Simulation summary

| formula | symmetry | system | method | remark | result |
|---|---|---|---|---|---|
| amorphous gallium zinc oxide with an atomic Ga:Zn ratio of 1:2 | - | Zn atom (bonded to 5 O at 1.95 to 2.38 Å), defect-free quenched configuration #2 | r2SCAN with semicore states | such values missed their lab check; a learned potential made the glass | quadrupole coupling C_Q of ⁶⁷Zn 23.0 MHz |
| BF3 adsorbed on the clean β-Ga2O3(010) surface | - | molecular adsorbate, areal density 0.73 nm⁻² | HSE06-D3//r2SCAN+rVV10 | not checked against measurements; the surface is metastable, as it has a lower form | adsorption energy (negative if bound) -2.38 eV |
| gas-phase ligand exchange via proton transfer NbCl5 + (CH3)2NNH2 → Nb(CH3N(CH3)NH)Cl4 + HCl | - | - | ωB97M-V//ωB97X-D3(BJ) | this method missed its lab check on activation energies | activation enthalpy at 298 K (from separated reactants, singlet path) -18.7 kJ/mol |
| bare Ru(0001) surface | - | (cyclopentadienyl)tris(dimethylamido)hafnium adsorbed on a full inhibitor layer of acetic acid (bound by AcOH → C2H3O2* + ½ H2; 7.6 per nm²), less one molecule per cell,, supercell area of 1.57 nm² | rev-vdW-DF2//r2SCAN+rVV10 | not checked against measurements | molecular adsorption energy (negative if bound) -0.54 eV |
| GaN | #186 | ordered alloy with Be substituting for 1 of 8 Ga atoms, hexagonal wurtzite, P3m1-symmetric Ga7BeN8 cell with no net charge, stretched along [0001], free of lateral and shear stress | HSE06 on r2SCAN geometries | on a coarse k-mesh that may miss the band edges | band gap (from the highest filled to the lowest empty level, so zero if the guest adds carriers, at r2SCAN's highest stress) 0.00 eV |
| the intermediate in the aqueous cleavage of the Ge-Si bond of GeH-Si at a corner of a ten-atom cage cut from silicon and capped with H, as on a (111) face, with Si elsewhere (a cluster model of SiGe) by F⁻ | - | 3 further explicit waters, etchant at 1 mol/L, direct path with no adduct; at this point: with the bond broken and a new group on the center | ωB97M-V/SMD//B3LYP-D4 | - | intrinsic atomic orbital charge on the central Ge 0.51 e; intrinsic atomic orbital charge on the leaving Si -0.31 e |
| amorphous WO3 with 4.1 × 10¹⁴ OH/cm² (model of W native oxide) | - | reaction O-H* + Ru(acac)2(CO)2 → O-Ru(acac)(CO)2* + Hacac (Ru(acac)2(CO)2 = bis(acetylacetonato)dicarbonylruthenium), supercell area of 1.46 nm² | r2SCAN+rVV10 | one patch of a glass that a learned potential made; the saddle covers only part of the step | H-O distance at the transition state (a bond that the reaction forms) 1.00 Å; Ru-O distance at the transition state (a bond that the reaction forms) 2.80 Å; O-H distance at the transition state (a bond that the reaction breaks) 2.44 Å; Ru-O distance at the transition state (a bond that the reaction breaks, shorter of two) 2.10 Å; Ru-O distance at the transition state (a bond that the reaction breaks, longer of two) 2.64 Å; lower bound on the transition state's imaginary frequency 51 cm-1 |
| gaseous AlH(CF3)⁻ | - | singlet, anion of: hydrido(trifluoromethyl)aluminium | ωB97X-D3(BJ) | - | Al-H distance 1.676 Å; Al-C distance 2.138 Å; C-Al-H angle 89 degrees |
| cubic Ir | #225 | substitutional-interstitial Ti-N pair (Ti on the Ir site), 108-site supercell, pair separation 4.22 Å, 1 common host neighbor, N coordinated by 4 Ir | RPBE on rescaled r2SCAN geometries | not checked against measurements | binding energy (positive if they attract) 0.048 eV |
| EtI adsorbed on hydroxylated monoclinic HfO2(-111), with 2.3 terminal OH and 2.3 bridging OH per nm² | - | molecular adsorbate, areal density 0.76 nm⁻² | ωB97M-V//r2SCAN+rVV10 | not checked against measurements | adsorption energy (negative if bound) -0.86 eV |
| non-crystalline In–Ga–Zn oxide with [In]:[Ga]:[Zn] = 4:2:3 | - | O atom (bonded to 2 In, 1 Ga and 1 Zn; 3.95 Å from the defect) at interstitial H (charge -1; as a hydroxyl; nearest metals Zn at 2.3 Å, Zn at 2.3 Å, Zn at 2.5 Å, In at 2.7 Å and In at 3.1 Å) | r²SCAN | such values missed their lab check; a learned potential made the glass; it may ionize in a larger cell; metals trap two of the electrons, and in HSE06 such forms are almost never as stable as charge +1 | quadrupole coupling C_Q of ¹⁷O 2.86 MHz; field-gradient asymmetry η 0.87 |
| bcc Mo Σ7(321)[-111] symmetric tilt GB with Al solute | - | solute in place of Mo, solute density per area 2.69 nm⁻² | r²SCAN | - | shortest Al-Mo distance 2.54 Å; Bader charge of the Al solute 1.17 e; expansion normal to the boundary, relative to the clean one -0.08 Å |